First-principles data

HfIrSiTe6 (space group P21/m) / r2SCAN+rVV10 / ρ 7.64 g/cm3 / energy above the lowest-energy combination of other phases 18 meV atom⁻¹ / cohesive energy Ec 4.29 eV per atom / electronic density of states at the Fermi level N(EF) 0.06 per eV per atom
ZnTe (space group P4/nmm) / r2SCAN+rVV10 / ρ 5.82 g/cm3 / cohesive energy Ec 2.49 eV per atom; vs expt.: ZnTe (F-43m): density = 5.636 g/cm³ (300 K), cohesive energy = 2.4 eV per atom
MnCoIr2 (space group P4/mmm) / r²SCAN / maximum atomic magnetic moment μ_max 3.46 μB / spontaneous magnetization 0.00 T / unsigned degree of spin polarisation at EF 0.00 % / magnetic energy difference ΔE = E_other − EFM (lowest-energy other order) -62 meV per magnetic atom
Gd2 O5 Sr2 (space group R-3m) / PET-OMat, harmonic, on a structure that the potential relaxed and DFT didn't / wavenumber of the lowest-lying q = 0 optical phonon computed with an ML potential (negative for an unstable mode) 64 1/cm / highest Γ-point phonon frequency without LO-TO splitting (machine-learning potential) 489 1/cm / lowest phonon frequency at cell-doubling wavevectors from a machine-learning potential (negative if imaginary) 32 1/cm / imaginary soft-mode frequency from an ML potential (most negative value, 0 if none) 0 1/cm / upper limit of the phonon spectrum predicted by an ML potential 561 1/cm / mean phonon frequency ⟨ω⟩ (MLIP) 243 1/cm